Computed values

We ran DFT-r2SCAN on Ir-193 Mossbauer data on CsIrP$_4$O$_{12}$ (space group P2$_1$, #4) and found that its quadrupole splitting (Ir) is -0.62 mm/s, its field gradient Vzz (Ir) is -4.03 ×10²¹ V/m² and its field gradient's asymmetry (Ir) is 0.17.
When the 193Ir Mössbauer spectrum of IrAgGa4 (space group Cmmm) is calculated with DFT-r2SCAN, the quadrupole splitting (Ir) is 1.83 mm/s, the field gradient Vzz (Ir) is 11.0 ×10²¹ V/m² and the field gradient's asymmetry (Ir) is 0.72.
When Ir-193 Mossbauer data on NbV$_2$Ir (space group P4$_2$/mmc, #131) is calculated with DFT-r2SCAN, the quadrupole splitting (Ir) is -0.47 mm/s, the field gradient Vzz (Ir) is -3.04 ×10²¹ V/m² and the field gradient's asymmetry (Ir) is 0.14.